Calculated properties

Within DD-PBE0 on r2SCAN geometries, interstitially incorporated Zn in amorphous Al<sub>2</sub>SiO<sub>5</sub> (charge state +2, averaged over cells) (remark: not checked against measurements; a learned potential made the glass) is found to have a barrier to diffuse 10 Å from its lowest-energy site of 2.34 eV.

The reaction Ru(EtCp)2 → C14H17Ru* + H* (by C-H scission; Ru(EtCp)2 = bis(ethylcyclopentadienyl)ruthenium) at a full inhibitor layer of bis(dimethylamino)dimethylsilane (bound by SiMe2(NMe2)2 → SiC6H17N2* + ½ H2; 2.0 per nm²) on bare (110) face of molybdenum (1.54 nm² of surface per supercell) was studied in optB88-vdW//r2SCAN+rVV10 (remark: not checked against measurements; an unconfirmed saddle; the inhibitors move aside, over an unknown barrier), where its E<sub>TS</sub> − E(separated reactants) equals 0.23 eV, its barrier height measured from the adsorbed state equals 1.23 eV and its change in transition-state energy on inhibition, inhibited minus uninhibited, most favourable site on each surface equals 2.72 eV.

one N2 molecule on free-standing monolayer h-BN with a ten-atom hole (two fused rings) whose 8 rim atoms each carry one H (the relaxed defect's two sides differ, and one is called the upper, at the transition state for passing through) was studied in HSE06-D3(BJ) on r2SCAN+rVV10 geometries, where its theoretical electronic bandgap at the Gamma point (periodic sheet, 94 atoms) equals 4.99 eV.

Within LAK + Boltzmann transport with a constant relaxation time, PdBa<sub>2</sub> (Pnma) (geometry optimized at the r²SCAN level, axis convention b < a < c) (remark: the same calculation in r2SCAN missed its lab check on Hall coefficients for a constant mean free path; so anisotropic that a polycrystal's value can lie far from the mean) is found to have a 295 K ordinary Hall coeff. (low field, B along a, − for electrons, + for holes) of 25.2 ×10⁻¹⁰ m³/C, an ordinary R<sub>H</sub> (B ∥ b, B → 0, 295 K) of 8.56 ×10⁻¹⁰ m³/C, an ordinary Hall resistivity per unit field ρ<sub>H</sub>/B at 295 K for weak B along c (negative for electron-like conduction) of 5.80 ×10⁻¹⁰ m³/C and an orientation-averaged normal Hall coefficient at 295 K (low field, negative for n-type conduction) of 13.2 ×10⁻¹⁰ m³/C.